compound & symmetry & theory & result \\
\hline
ordered Mg$_{2.75}$Zn$_{2.25}$Ag & Cmmm & r²SCAN & electrons per atom (filled shells, Ag 4d) 9.9; band centre from the Fermi level (filled shells, Ag 4d) -5.54 eV; electrons per atom (filled shells, Zn 3d) 10; band centre from the Fermi level (filled shells, Zn 3d) -7.69 eV \\
Ba$_{2}$CeWO$_{6}$ & P-1 & r2SCAN+U & electrons per atom (filled shells, W 5d) 3.2; band centre from the valence band top (filled shells, W 5d) -5.91 eV; electrons per atom (filled shells, O 2p) 5.0; band centre from the valence band top (filled shells, O 2p) -4.69 eV \\
Ba$_{3}$Ag$_{2}$P$_{4}$ & C2/m & r2SCAN+rVV10 & electrons per atom (filled shells, Ba 5p) 6.0; band centre from the Fermi level (filled shells, Ba 5p) -14.19 eV; electrons per atom (filled shells, Ag 4d) 9.8; band centre from the Fermi level (filled shells, Ag 4d) -5.98 eV; electrons per atom (filled shells, P 3p) 4.2; band centre from the Fermi level (filled shells, P 3p) -3.66 eV \\
ScCoIn$_{2}$ & Cmcm & r²SCAN & electrons per atom (filled shells, In 5p) 2.4; band centre from the Fermi level (filled shells, In 5p) -3.11 eV \\
ScMn$_{2}$Ge$_{2}$ & I4/mmm & r²SCAN & electrons per atom (filled shells, Ge 4p) 3.4; band centre from the Fermi level (filled shells, Ge 4p) -3.51 eV \\
Ca3Pt3Al8 & C2/m & r²SCAN & electrons per atom (filled shells, Pt 5d) 9.1; band centre from the Fermi level (filled shells, Pt 5d) -4.05 eV; electrons per atom (filled shells, Al 3p) 2.4; band centre from the Fermi level (filled shells, Al 3p) -3.31 eV \\
CsTl$_{2}$In$_{3}$I$_{6}$ & C2/m & r2SCAN+rVV10 & electrons per atom (filled shells, Cs 5p) 6.0; band centre from the valence band top (filled shells, Cs 5p) -8.47 eV; electrons per atom (filled shells, Tl 6s) 1.9; band centre from the valence band top (filled shells, Tl 6s) -4.90 eV; electrons per atom (filled shells, Tl 6p) 1.0; electrons per atom (filled shells, In 5s) 1.9 \\
C$_{18}$H$_{14}$N$_{2}$O$_{3}$S & P-1 & r2SCAN+rVV10 & electrons per atom (filled shells, C 2p) 2.8; band centre from the valence band top (filled shells, C 2p) -5.41 eV; electrons per atom (filled shells, H 1s) 0.7; band centre from the valence band top (filled shells, H 1s) -6.35 eV; electrons per atom (filled shells, O 2p) 4.7; band centre from the valence band top (filled shells, O 2p) -4.28 eV \\